First-principles data

crystal  symmetry  system  method  remark  result  measured
rock-salt ZrS  Fm-3m  -  DFT-PBE  -  D_calc 5.731 g/cm³; ⟨d_NN⟩ 2.614 Å; unit-cell parameter a 5.228 Å; average nearest-neighbor distance at the 6-coordinate Zr site 2.614 Å  a = 5.25 Å (cF8)
SbTiO3  P4mm  -  rev-vdW-DF2  not the ground state  D_calc 5.507 g/cm³; ⟨d_NN⟩ 1.973 Å; unit-cell parameter a 3.820 Å; c lattice constant 4.497 Å; average nearest-neighbor distance at the 5-coordinate Ti site 1.980 Å  -
CrSbO4  Cmcm  -  DFT (r2SCAN)  not the ground state  D_calc 5.389 g/cm³; ⟨d_NN⟩ 1.903 Å; unit-cell parameter a 5.482 Å; lattice constant b 8.810 Å; c lattice constant 6.067 Å; average nearest-neighbor distance at the 4-coordinate Sb site 1.903 Å  -
cubic PbZrO3  Pm-3m  -  DFT-PBE  -  D_calc 7.845 g/cm³; ⟨d_NN⟩ 2.266 Å; unit-cell parameter a 4.186 Å; average nearest-neighbor distance at the 6-coordinate Zr site 2.093 Å  density 7.9826 g/cm³ (cubic perovskite, 520 K, X-ray density from lattice constant), a = 4.161 Å (cubic perovskite, 520 K)
RbScRu2O6  P4/mmm  -  DFT-PBE  -  D_calc 5.958 g/cm³; ⟨d_NN⟩ 2.092 Å; unit-cell parameter a 3.989 Å; c lattice constant 7.507 Å; average nearest-neighbor distance at the 12-coordinate Sc site 2.599 Å  -
MnFeP2  Cm  -  DFT-PBEsol  -  D_calc 6.539 g/cm³; ⟨d_NN⟩ 2.225 Å; unit-cell parameter a 10.40 Å; lattice constant b 5.825 Å; c lattice constant 7.782 Å; lattice parameter β (conventional cell) 131.9 deg  -
HfTaN2  Pmmn  -  DFT-PBE  -  D_calc 14.39 g/cm³; ⟨d_NN⟩ 2.228 Å; unit-cell parameter a 3.051 Å; lattice constant b 5.526 Å; c lattice constant 5.303 Å; average nearest-neighbor distance at the 6-coordinate Ta site 2.220 Å  -
VMo3S8  P-6m2  -  PBE+D3(BJ)  doubtful  D_calc 4.841 g/cm³; ⟨d_NN⟩ 2.384 Å; unit-cell parameter a 3.146 Å; c lattice constant 23.83 Å; average nearest-neighbor distance at the 6-coordinate V site 2.342 Å  -
CaMnAsBr  Pmm2  -  DFT-PBEsol  not the ground state  D_calc 4.415 g/cm³; ⟨d_NN⟩ 2.680 Å; unit-cell parameter a 4.185 Å; lattice constant b 5.349 Å; c lattice constant 4.198 Å; average nearest-neighbor distance at the 6-coordinate Mn site 2.870 Å  -
rock-salt SiC  Fm-3m  -  DFT-PBE  -  D_calc 3.984 g/cm³; ⟨d_NN⟩ 2.029 Å; unit-cell parameter a 4.059 Å; smallest separation between any silicon atom and another atom 2.029 Å  SiC (α (2H), P63mc): density 3.18 g/cm³ (single crystal, whiskers)
TiSi2O6  C2  -  DFT-PBE  -  D_calc 2.399 g/cm³; ⟨d_NN⟩ 1.653 Å; unit-cell parameter a 9.480 Å; lattice constant b 5.059 Å; c lattice constant 5.775 Å; lattice parameter β (conventional cell) 91.16 deg  -
ordered Ba0.5Sr0.5HfO3  Fm-3m  -  DFT-PBE  -  D_calc 7.702 g/cm³; ⟨d_NN⟩ 2.264 Å  -
Sn2PbP2  P-4m2  -  DFT-PBE  -  D_calc 6.593 g/cm³; ⟨d_NN⟩ 2.833 Å; unit-cell parameter a 3.998 Å; c lattice constant 7.981 Å; average nearest-neighbor distance at the 5-coordinate Sn site 2.821 Å  -
SbBN2  P3m1  -  DFT-PBEsol  -  D_calc 6.266 g/cm³; ⟨d_NN⟩ 1.735 Å; unit-cell parameter a 2.886 Å; c lattice constant 5.899 Å; average nearest-neighbor distance at the 4-coordinate Sb site 2.260 Å  -
CdCl2-type NiI2  -  -  rev-vdW-DF2  not the ground state  D_calc 5.985 g/cm³; ⟨d_NN⟩ 2.722 Å; unit-cell parameter a 3.919 Å; c lattice constant 19.56 Å; average nearest-neighbor distance at the 3-coordinate I site 2.722 Å  density 5.834 g/cm³ (hexagonal), a = 3.927 Å (CdCl2 type)
ordered ScTa0.5Nb0.5N2  P3m1  P3m1 chemical order, 30% hetero-pairs  DFT-PBE  -  D_calc 7.949 g/cm³; ⟨d_NN⟩ 2.206 Å; unit-cell parameter a 3.088 Å; c lattice constant 21.24 Å  -
LuFe2Pb2  I4/mmm  -  DFT-PBEsol  -  D_calc 11.43 g/cm³; ⟨d_NN⟩ 2.730 Å; unit-cell parameter a 3.446 Å; c lattice constant 17.15 Å; average nearest-neighbor distance at the 8-coordinate Lu site 3.224 Å  -
SrGa3  Pm-3m  -  DFT-PBE  -  D_calc 5.289 g/cm³; ⟨d_NN⟩ 3.206 Å; unit-cell parameter a 4.533 Å; average nearest-neighbor distance at the 12-coordinate Ga site 3.206 Å  -
Cu3AsSe3  R3c  -  DFT (r2SCAN)  -  D_calc 6.164 g/cm³; ⟨d_NN⟩ 2.427 Å; unit-cell parameter a 10.90 Å; c lattice constant 7.889 Å; average nearest-neighbor distance at the 3-coordinate Cu site 2.450 Å  Cu3AsSe3 (mgriite): density 4.93 g/cm³
rock-salt GeS  Fm-3m  -  DFT-PBE  -  D_calc 4.335 g/cm³; ⟨d_NN⟩ 2.717 Å; unit-cell parameter a 5.434 Å; average nearest-neighbor distance at the 6-coordinate S site 2.717 Å  GeS (amorphous): density 3.31 g/cm³
PtNiSi2  Pmc21  -  DFT-PBE  -  D_calc 9.350 g/cm³; ⟨d_NN⟩ 2.338 Å; unit-cell parameter a 3.477 Å; lattice constant b 5.855 Å; c lattice constant 5.407 Å; average nearest-neighbor distance at the 10-coordinate Pt site 2.645 Å  -
NiAs-type PtSb  P63/mmc  -  DFT-PBEsol  -  D_calc 12.80 g/cm³; ⟨d_NN⟩ 2.751 Å; unit-cell parameter a 4.166 Å; c lattice constant 5.470 Å; average nearest-neighbor distance at the 6-coordinate Sb site 2.767 Å  a = 4.13, c = 5.482 Å (NiAs type)
TaSTe  F-43m  -  DFT-PBE  -  D_calc 7.528 g/cm³; ⟨d_NN⟩ 2.596 Å; unit-cell parameter a 10.63 Å; average nearest-neighbor distance at the 3-coordinate Ta site 2.429 Å  -
Pb2NbTiO6  Pmm2  -  DFT-PBE  -  D_calc 8.255 g/cm³; ⟨d_NN⟩ 2.120 Å; unit-cell parameter a 4.032 Å; lattice constant b 8.060 Å; c lattice constant 4.030 Å; average nearest-neighbor distance at the 6-coordinate Nb site 2.021 Å  -